Calculated properties

- shorted capacitor of tetragonal (P42/nmc) ZrO2 (100) between O-ended RuO2(100) electrodes, 8 cation planes thick, clamped to the polar phase's lattice, pseudocubic indices, fourfold axis in the plane along the polar phase's long axis, rutile RuO2 strained to fit the film, single domain: LDA on r2SCAN+rVV10 geometries (remark: not checked against measurements; an electrode reconstructed; an interface reacted; an electrode reconstructed in the reference capacitor; the film didn't stay polar in the reference capacitor) energy relative to the same capacitor with a film that started polar -11 meV per formula unit